Simulation summary

When Hf2Ga on diamond(001) is calculated with r²SCAN with HSE06 band edges (remark: this method failed its lab check), the n-type Schottky barrier is 4.32 eV and the p-type Schottky barrier is 0.98 eV.
When the cubic DyH2(110)/cubic ScPdSb(110) contact is calculated with r²SCAN+rVV10 with HSE06 band edges (remark: this method failed a lab check: a barrier's change between two metals on one substrate; 4f levels left out), the n-type Schottky barrier is 0.44 eV and the p-type Schottky barrier is -0.04 eV.
We ran r²SCAN+rVV10 with HSE06 band edges on the cubic NiSi2(110)/tetragonal InGaSb2(100) [zincblende (110)] contact (remark: this method failed a lab check: a barrier's change between two metals on one substrate) and found that its n-type Schottky barrier is 0.02 eV and its p-type Schottky barrier is 0.09 eV.
When Cmcm TiSi2(001) on Pnma MgB4(001) is calculated with r²SCAN+rVV10 with HSE06 band edges (remark: this method failed a lab check: a barrier's change between two metals on one substrate), the n-type Schottky barrier is 0.72 eV and the p-type Schottky barrier is -0.05 eV.